{"formula": "Ge(100)-(2×1) slab with one OH at the same end of every dimer in a row and one H at the opposite end", "case": "surface Ge atom (bonded to H and 3 Ge; 1.6 Å below the surface's top heavy atom; one of 4 alike)", "xc": "PBEsol ΔSCF on r²SCAN+rVV10 geometries", "remark": "a 3p hole stands in for the 3d one", "core-level Ge 3d5/2 binding energy (from the vacuum level, calibrated to one measured line) [eV]": 33.94, "core-level Ge 3d5/2 binding-energy shift (relative to the substrate's own line) [eV]": 0.07}